DFT results

LiTiSi2O6 (space group C2/c); r²SCAN+D3(BJ); largest local spin magnetic moment μ_spin 0.721 μ_B
Na3CoO2 (space group P42/mnm, No. 136), (100)-oriented surface, d_slab = 4.6 Å; HISS; largest local spin magnetic moment μ_spin 1.861 μ_B
Cs2CdNiF6 (space group Fm-3m, No. 225); DFT-PBEsol (remark: not the ground state); largest local spin magnetic moment μ_spin 1.670 μ_B; polycrystalline Poisson's ratio ν (Hill average) 0.301; v_L (polycrystal) 4.474 km/s; isotropic aggregate V_S 2.386 km/s; elastic-constant Debye temperature T_D 316.0 K
MnBiO4 (space group I41/amd, No. 141); PBEsol+SOC; largest local spin magnetic moment μ_spin 1.632 μ_B; maximum absolute local orbital moment 0.054 μ_B
K2TiNbO6 (space group P4mm, No. 99); DFT-HSE06; largest local spin magnetic moment μ_spin 0.345 μ_B
Fe2TlSnO6 (space group R3, No. 146), Si_Sn, 1 out of 4; MGGAC; largest local spin magnetic moment μ_spin 4.069 μ_B
CuPtF6 (space group R-3, No. 148), (10-10)-oriented surface, d_slab = 7.2 Å; r²SCAN+rVV10; largest local spin magnetic moment μ_spin 0.970 μ_B
BaMnP2Se8 (space group P-3), (10-10) surface, 10.5 Å film; HSE12s; largest local spin magnetic moment μ_spin 4.138 μ_B
Sc3CoCu2 (space group Cmmm, No. 65), (010)-oriented surface, d_slab = 6.7 Å; DFT-HSE06 (remark: doubtful); largest local spin magnetic moment μ_spin 1.587 μ_B
K2VBr6, (111)-oriented slab, film thickness ~12 Å, plane indexed on the ordered lattice; HSE12s; largest local spin magnetic moment μ_spin 1.102 μ_B
VTe4, two-dimensional (2D) nanosheet; DFT (LDA) (remark: doubtful: the moment doesn't fit the electron count, so bands are partly filled on this k-mesh); largest local spin magnetic moment μ_spin 1.747 μ_B
rocksalt tin telluride, Re-on-Sn substitution, 1 out of 16; DFT-r2SCAN; largest local spin magnetic moment μ_spin 0.752 μ_B
RbUAuSe3 (space group Cmcm), (110) surface, 4.0 Å film; DFT-PBEsol; largest local spin magnetic moment μ_spin 1.973 μ_B
cubic pyrochlore Ca2Nb2O7, Te_Ca, 1 out of 8; DFT-r2SCAN (remark: doubtful: two programs disagree under PBEsol); largest local spin magnetic moment μ_spin 0.546 μ_B
Li2ReO3 (space group R-3c, No. 167), Cr_Re, 1 out of 8; DFT-r2SCAN (remark: doubtful); largest local spin magnetic moment μ_spin 2.692 μ_B
double perovskite Ba2DySbO6; MS0; largest local spin magnetic moment μ_spin 4.741 μ_B
Mn2AgAuCu2Al2 (space group P-4m2, No. 115); DFT-PBEsol; largest local spin magnetic moment μ_spin 3.525 μ_B; MAE (positive for easy axis) 0.011 meV atom⁻¹; magnetocrystalline anisotropy energy density (positive for an easy axis) 0.120 MJ/m³; μ_orb of the most magnetic element 0.004 μ_B; energy of mixing ΔE_mix (reference states: MnAuCuAl and MnAgCuAl, both in space group F-43m) 1.701 meV atom⁻¹
MgMnAu2 (space group Fm-3m, No. 225), (110)-oriented surface, d_slab = 4.5 Å; r²SCAN+rVV10 (remark: doubtful: the result may have an error that comes from the set-up or the analysis); largest local spin magnetic moment μ_spin 4.412 μ_B
MnPtSe4 (space group P2/m); LDA (VWN)+U; largest local spin magnetic moment μ_spin 3.923 μ_B
DySI (space group Pmmn); HSE06+D3(BJ) (remark: not the ground state); largest local spin magnetic moment μ_spin 4.996 μ_B
GdO2 (space group C2/m, No. 12); DFT-r2SCAN; largest local spin magnetic moment μ_spin 6.916 μ_B
Cs2LiCrBr6 (space group P-3m1), (11-20) surface, 11.2 Å film; DFT-HSE06; largest local spin magnetic moment μ_spin 2.949 μ_B
KGdS2 (space group R-3m, No. 166), (11-20)-oriented surface, d_slab = 4.0 Å; DFT-PBEsol; largest local spin magnetic moment μ_spin 6.925 μ_B
Rb2CuCl2Br2 (space group Cmce, No. 64), (001)-oriented surface, d_slab = 10.7 Å; DFT-HSE06; largest local spin magnetic moment μ_spin 0.589 μ_B
CsInVCl6 (space group P312, No. 149); DFT (LDA) (remark: not the ground state); largest local spin magnetic moment μ_spin 2.392 μ_B
H2CoSO5 (space group C2/c, No. 15); vdW-DF-cx; largest local spin magnetic moment μ_spin 2.584 μ_B
KFeAgF6 (space group C2, No. 5), (100)-oriented surface, d_slab = 5.9 Å; DFT-r2SCAN; largest local spin magnetic moment μ_spin 3.967 μ_B
CuTa2O6 (space group P-1, No. 2), (100)-oriented surface, d_slab = 14.6 Å; LDA+U (remark: not the ground state); largest local spin magnetic moment μ_spin 0.669 μ_B
orthorhombic perovskite LaVO3, Ce_V, 1 out of 8; DFT-PBEsol (remark: not the ground state); largest local spin magnetic moment μ_spin 1.482 μ_B
Ba2TbNbO6 (space group I4/m, No. 87); HISS; largest local spin magnetic moment μ_spin 5.887 μ_B
FeGeOSe (space group Pca21); vdW-DF-cx (remark: not the ground state); largest local spin magnetic moment μ_spin 3.490 μ_B
Li2VF6 (space group P42/mnm, No. 136); PBEsol+U; largest local spin magnetic moment μ_spin 0.967 μ_B